DFT results

DFT-LDA gives monoclinic GaBrI2 in C2/m, #12 a bulk modulus of 10 GPa.
GGA-PBEsol predicts that WCo3AlCu in I4/mmm has a bulk modulus of 220 GPa.
HSE06 hybrid DFT gives orthorhombic Pt3Nb2 in Immm, #71 a bulk modulus of 259 GPa.
PET-OMat-S (machine-learned potential) gives orthorhombic InAl3V2Hf in Fmm2, #42 a bulk modulus of 119 GPa.
PET-OMat-S (machine-learned potential) predicts that tetragonal Ru2LaSi2B in P4/mmm, #123 has a bulk modulus of 156 GPa.
PET-MAD-S 1.6 (machine-learned potential) predicts that monoclinic AlZn4 in C2/m, #12 has a bulk modulus of 71 GPa.
GGA-PBEsol gives tetragonal AlZn2LiSe4 in I-42m, #121 a bulk modulus of 52 GPa.
SevenNet-0 (machine-learned potential) predicts that tetragonal Al4Ta2Zr in I4/mmm, #139 has a bulk modulus of 130 GPa.
GGA-PBEsol predicts that tetragonal Li7O2Cl3 in I4/mmm, #139 has a bulk modulus of 49 GPa.
GGA-PBEsol gives tetragonal ordered RbNaSe0.5Te0.5 in P4mm, #99 a bulk modulus of 19 GPa.
GGA-PBEsol gives tetragonal GaBiO2S in P4mm, #99 a bulk modulus of 106 GPa.
SevenNet-l3i5 (machine-learned potential) gives tetragonal Rh3Nb2Ta in P4/mmm, #123 a bulk modulus of 231 GPa.
HSE06 hybrid DFT gives cubic BiCu4In4Sb3 in P-43m, #215 a bulk modulus of 65 GPa.
rVV10 predicts that Ca2CdBr6 in C2/m has a bulk modulus of 19 GPa.
HSE06 hybrid DFT gives orthorhombic La3AsS2 in Immm, #71 a bulk modulus of 80 GPa.
GGA-PBEsol gives monoclinic NiTiSi in C2/m, #12 a bulk modulus of 181 GPa.